DFT results

## TiI adsorbed on Al-terminated Al3Ti(110) precovered with 10.7 C per nm², 1.4 nm² cell
rev-vdW-DF2 results
remark: the surface itself rearranges; the layer has a lower arrangement that the search missed; may include a further rebuilding of the surface
nearest-neighbour Ti_ads–Al_surf distance: 2.66 Å
shortest adsorbate-surface Ti-Ti bond length: 2.87 Å
nearest-neighbour I_ads–Al_surf distance: 2.77 Å
Ti–I bond length in the adsorbate: 2.91 Å